Task: estimate the rSCAN result for KCr3O8 [C2/m] (spins ferromagnetic).
Answer: largest on-site spin moment 1.833 Bohr magnetons

Q: What does r2SCAN meta-GGA give for spinel ZnIn2O4 [Fd-3m]?
A: The effective mass of electrons is 0.20 m₀.